With scalar-relativistic r²SCAN, we obtain for an isolated Sr⁰–Re⁰ atom pair (putative electronic ground state) a highest occupied molecular orbital energy at a separation of 0.35 Å of -3.54 eV, a highest occupied molecular orbital energy at a separation of 0.4 Å of -3.75 eV, a highest occupied molecular orbital energy at a separation of 0.45 Å of -4.60 eV, a highest occupied molecular orbital energy at a separation of 0.5 Å of -4.54 eV, a highest occupied molecular orbital energy at a separation of 0.6 Å of -3.89 eV and a highest occupied molecular orbital energy at a separation of 0.7 Å of -3.86 eV.
Calculations on FeB-type HfSi (Pnma) ((111) top surface, current in that plane and perpendicular to [01-1], single crystal with fully diffuse surfaces) with r²SCAN + a Boltzmann size-effect model (remark: not checked against measurements; its bulk resistivity comes from a calculation that missed its lab check) yield a thin-film resistivity at 295 K and 5 nm thickness of 46.9 μΩ cm, a thin-film resistivity at 295 K and 10 nm thickness of 33.3 μΩ cm and a thin-film resistivity at 295 K and 20 nm thickness of 25.8 μΩ cm.
Calculations on the reaction AlMe3 → C3H8Al* + H* (by C-H scission, with the H going to the surface's N; AlMe3 = trimethylaluminium) on clean (100)-oriented TiN surface (1.16 nm² of surface per supercell) with r²SCAN+rVV10 (remark: this method missed its lab check on barriers) yield an Ea from the adsorbed state of 1.50 eV and a ΔETS (vs. separated reactants) of -0.65 eV.
With PBEsol, we obtain for Sb on In's site in bixbyite In2O3 (Ia-3) (S6-symmetric In site, charge +2) an on-site spring constant k_min of antimony in the most compliant direction of 24.7 eV/Å², an intermediate principal value of the onsite force-constant tensor Φii of the antimony atom of 34.1 eV/Å² and an on-site force constant of Sb along the stiffest direction of 34.1 eV/Å².
With rev-vdW-DF2//r²SCAN+rVV10, we obtain for the reaction SiMe3(NMe2) → SiMe3* + NMe2* (SiMe3(NMe2) = (dimethylamino)trimethylsilane) on bare NiSi(010), in the setting Pnma, whose b is the shortest axis (1.13 nm² cell) (remark: not checked against measurements; the slab has a lower form) an E(adsorbed products) − E(separated reactants) of -1.22 eV.
Calculations on an Al atom (bonded to 3 N, and to O of the surface) of intact adsorbed Al(NMe2)3 on amorphous SiO2 with 4.1 OH per nm² (coverage 0.69 per nm²) with r²SCAN on r²SCAN+rVV10 geometries (remark: one small patch, and a learned potential made the glass; the surface is metastable, as it has a lower form; at best metastable, as a reacted form is lower) yield a ground-state q_Bader(Al) of 2.42 e, a net Bader charge of the core-ionized aluminum atom, core-hole charge included of 2.75 e and a Bader electrons gained by the adsorbate upon core-hole creation (overestimates the charge transfer) of 0.17.
Calculations on Si on O's site in ZrO2 (Pca21) (on the 4a site with 3 Zr + 1 O neighbours at a mean 2.23 Å) with DD-RSH-CAM (remark: a further charge may be stable) yield a maximum stable charge state, q_max of 4 e and a minimum stable charge state of -2 e.
Calculations on substitutional Ag on the Cu site in copper dialuminide (CuAl2) (I4/mcm) with LAK + defect scattering theory (remark: not checked against measurements) yield an average residual resistivity per at.% over crystal directions, dilute limit of 0.653 μΩ cm per at.%.
Calculations on the etch step *Al + *OH + HF(g) + H2O(g) → *Al-F + H2O(g) + H2O(g) (HF turning OH into H2O, with H2O as the proton's relay) on OH-covered amorphous Al2O3 (7.2 nm⁻²) (periodic surface cell, 1.11 nm² in area) with transition-state theory on r²SCAN+rVV10 (remark: not checked against measurements; a lower path may exist; one patch of a glass that a learned potential made; the products lie above the transition state; the surface is metastable, as it has a lower form) yield a log10 of the surface reaction rate constant in s⁻¹ at 25 °C, from the adsorbed state of 3.7, a log10 of the surface reaction rate constant in s⁻¹ at 250 °C, from the adsorbed state of 7.5 and a log10 of the surface reaction rate constant in s⁻¹ at 600 °C, from the adsorbed state of 9.5.
With r²SCAN + transition-state theory with a kT/h prefactor, we obtain for normal O site near the interface of an amorphous Al2O3 film on amorphous InGaZn4O7 (3.8 Å into the amorphous InGaZn4O7 from interface 2, total charge +1, reaction: among the atoms of O-H, a step that breaks Zn-O, Zn-O and O-H and forms Zn-O and O-H) (remark: one path at one site in one model; a more direct path may be much lower; not checked against measurements) a decadic logarithm of the forward rate constant in 1/s, corrected for zero-point energy, at 125 °C of 0.3, a decadic logarithm of the forward rate constant in 1/s, corrected for zero-point energy, at 400 °C of 5.7, a log10 kr (s⁻¹, ZPE-corrected, T = 125 °C) of 6.1 and a log10 kr (s⁻¹, ZPE-corrected, T = 400 °C) of 9.1.
With r2SCAN, we obtain for NiZr2P2 (P63/mmc) (r2SCAN-optimized geometry) a ρ₀λ product along a (constant mean free path approximation) of 42.0 ×10⁻¹⁶ Ω m², a (ρ₀λ)_c, constant mean free path of 48.4 ×10⁻¹⁶ Ω m² and a resistivity-mean free path product ρλ in the constant-λ approximation (from the orientationally averaged conductivity) of 43.9 ×10⁻¹⁶ Ω m².
Calculations on interstitial C in wurtzite AlN (P63mc) (net spin 1 μB at charge +1 and 2 μB at charge 0) with r2SCAN (remark: the spin is unsure) yield a configuration-coordinate difference ΔQ between the q = +1 and q = 0 equilibrium geometries of 1.53 amu^½ Å and a maximum ionic displacement between the +1 and 0 charge states of 0.26 Å.
Calculations on an O atom (bonded to 2 In and 2 Zn; 3.76 Å from the defect) at interstitial H (charge -1; as a hydroxyl; nearest metals Ga at 2.4 Å, In at 2.7 Å, In at 2.9 Å, Zn at 2.9 Å and In at 3.1 Å) in amorphous 2:1:1 indium-gallium-zinc oxide with HSE06 on r²SCAN geometries (remark: such values missed their lab check; a learned potential made the glass; the structure isn't a minimum in HSE06; it may ionize in a larger cell; metals trap two of the electrons, and in HSE06 such forms are almost never as stable as charge +1; includes a lasting rearrangement of the glass) yield a ¹⁷O quadrupolar coupling constant C_Q of 1.83 MHz.
Calculations on CH3CHCHC* → CH2CHCHC* + H* on C49 TiSi2(021) (Si-terminated, a < c < b setting) with RPBE//rev-vdW-DF2 yield a forward barrier Ea,fwd, referenced to the adsorbed reactant of 1.35 eV.
Calculations on an O atom (neighbours Zn at 1.94 Å (which has 4 O), Zn at 2.00 Å (4 O), Zn at 2.02 Å (4 O), Zn at 2.15 Å (5 O); 2.38 Å from the defect) with the most spin in its sphere at interstitial H (charge 0; as H on metal; nearest metals Zn at 1.7 Å, Zn at 1.7 Å, Zn at 2.6 Å, Zn at 3.3 Å and Ga at 3.4 Å) in amorphous 1:3:6 indium-gallium-zinc oxide with HSE06 on r²SCAN geometries (remark: a learned potential made the glass; the structure isn't a minimum in HSE06; this form is never the stable one in HSE06) yield a site-projected s spin magnetisation (PAW sphere) of 0.007 electrons and an α minus β p-electron population in the atom's PAW sphere of 0.346 electrons.
Calculations on 2-atom Co cluster on the Ag(111) surface (lowest in energy among the flat-lying isomers) with r²SCAN+rVV10 yield a closest Co···Co contact within the cluster of 2.36 Å, a nearest-neighbor distance to a surface Ag atom of 2.55 Å, a Bader net charge on the supported cluster (positive = electron-deficient) of 0.31 e, a net Hirshfeld spin moment of the cluster of 4.2 Bohr magnetons and a cluster adhesion energy referenced to the unrelaxed gas-phase cluster in its supported shape (positive means bound) of 3.74 eV.
Calculations on an O atom (bonded to 1 In and 3 Zn; 3.40 Å from the defect) at interstitial H (charge +1; as a hydroxyl; nearest metals Zn at 2.4 Å, Ga at 2.5 Å, Zn at 2.7 Å, Zn at 2.7 Å and Zn at 2.7 Å) in amorphous 1:1:4 indium-gallium-zinc oxide with r2SCAN (remark: not checked against measurements; a learned potential made the glass; includes a lasting rearrangement of the glass; without the cell's charged background, about 0.2 eV higher per unit of positive charge; with the core hole its sign may differ) yield an O 1s binding energy shift in the initial-state approximation, relative to the O mean in the pristine film of -0.05 eV and an initial-state ΔBE(O 1s) vs. the same atom without the defect of 0.17 eV.
With r2SCAN, we obtain for substitutional Pt on the Si site in 4H-carborundum (P63mc) (h configuration on the Si sublattice, M(q = +1) = 1 μ_B, M(q = 0) = 2 μ_B) (remark: the spin is unsure; such barriers missed their lab check, and real ones can be far lower) an activation barrier for capture of an electron at charge +1, Marcus model of 2.09 eV and a nonradiative hole capture barrier in the Marcus approximation, charge state 0 before capture of 0.34 eV.
Calculations on one NH3 molecule in organosilicate glass (SiCOH) with one methyl group to each Si (modelled as Si22C22O33H66) with transition-state theory on PBE0-D3(BJ) on r²SCAN+rVV10 geometries (remark: not checked against measurements; the glass is a bond-switching model; uncertain by an order of magnitude or more; a real film may be far more permeable; in some cells what the saddle joins is unconfirmed, or the barrier is only a lower bound for its path, or a lower path may be missing, or one of the path's saddles is unconfirmed, so the barrier may be too low, or the top is approximate, as no saddle converged, or the gas only turns or shifts at the saddle) yield a log10 of the permeability coefficient in mol/(m·s·Pa) at infinite dilution and 25 °C, median over 5 simulation cells of -16.2, a log10 of the permeability coefficient in mol/(m·s·Pa) at infinite dilution and 200 °C, median over 5 simulation cells of -15.5 and a log10 of the permeability coefficient in mol/(m·s·Pa) at infinite dilution and 400 °C, median over 5 simulation cells of -15.2.
Calculations on In on Si's site with added H near the interface of HfO2/SiO2 on Si0.75Ge0.25(001) strained to Si (3.0 Å into the Si0.75Ge0.25 from interface 1, the upper (001) face of Si0.75Ge0.25 against SiO2) with HSE06 (remark: one site in one model) yield a net spin magnetic moment in charge state 0 of 0.00 Bohr magnetons.
Calculations on the gas-phase dissociative ionization e⁻ + Si(tBu)Cl2 → Si(tBu)Cl⁺ + Cl + 2 e⁻ with CCSD(T)//ωB97X-D3(BJ) (remark: not checked against measurements) yield a thermochemical threshold Eth(0 K) of 11.49 eV.
Calculations on La3Sn4 (Cmcm) (r2SCAN structure, axes a < b < c) with HSE06 yield a vF (Fermi-surface average) of 5.11 ×10⁵ m/s.
Calculations on the Li-Sn pair (Li_{Zn}–Sn_{Ga}) in indium gallium zinc oxide (InGaZnO4) (P2/m) (ordered cation arrangement, most stable geometry at each charge q) with DD-r²SCAN (remark: not checked against measurements) yield a relaxation volume in charge state +1 with the Fermi level at the valence band maximum of 8.5 Å^3 and a relaxation volume of the defect with charge +1, electron chemical potential at the CBM of 12.2 Å^3.
Calculations on the reaction N2H4* → 2 NH2* on Mo(110) precovered with 10.7 F per nm² (1.12 nm² cell) with rev-vdW-DF2 (remark: not checked against measurements; the layer has a lower arrangement that the search missed) yield an energy of reaction with all species adsorbed separately of -2.04 eV.